formula  symmetry  method  reflectance (450 nm) [%]  reflectance (550 nm) [%]  reflectance (633 nm) [%]  reflectance (650 nm) [%]
Fe4RhPd4  I4/mmm, tetragonal  r²SCAN  65  65  65  64
CaLa2Bi3  Immm, orthorhombic  r2SCAN+rVV10  34  32  31  31
Y3Ni2Ga7  Cmmm, orthorhombic  r²SCAN  46  54  61  63
Ti3ZnN  Pm-3m, cubic  r²SCAN  56  50  56  57
MgZrIn2  I4/mmm, tetragonal  r²SCAN  50  52  54  54
lanthanum tungsten nitride  P4mm, tetragonal  r²SCAN  35  31  29  29
Rh4Pt2In2B  I4/mmm, tetragonal  r²SCAN  59  66  63  63
HfTa2Nb3  P4/mmm, tetragonal  r²SCAN  46  48  60  62
Ni3AuN  Pmmm, orthorhombic  r²SCAN  48  52  57  58
Ca2Zn5Ge3  Ibam, orthorhombic  r²SCAN  55  53  52  52
Ba2Ir2Ga  C2/c, monoclinic  r²SCAN  45  48  48  48
La3Zn3Sn2  Cmcm, orthorhombic  r²SCAN  45  47  48  48
Hf6N5  C2/m, monoclinic  r²SCAN  64  68  66  66
FeCoGaAl  I-4m2, tetragonal  r²SCAN  44  49  55  55
PtAl4Ge  P4/mmm, tetragonal  r²SCAN  57  49  40  38
Sc4Pd3Ga  R-3m  r²SCAN  27  38  48  50
Ca2Ni6SiB  R-3m, rhombohedral  r²SCAN  50  57  59  59
Y2Rh4Ge3Sb  P-4m2, tetragonal  r²SCAN  41  48  55  55
B2 nitinol  Pm-3m, cubic  r²SCAN  51  39  25  24
MnRh4AuGa2  P4/mmm, tetragonal  r²SCAN  52  53  53  53
Sr3Pd7In2  R-3m, rhombohedral  r²SCAN  51  57  58  58
L21 GdAu2In  -  r²SCAN  48  68  67  70
Ca3Au3Zn8  Immm, orthorhombic  r²SCAN  63  66  70  70
CrS2  Fd-3m  r²SCAN  36  25  23  23